r2SCAN predicts that MnPdPtCu [F-43m] has a net magnetic moment μ of 0.0 Bohr magnetons per atom.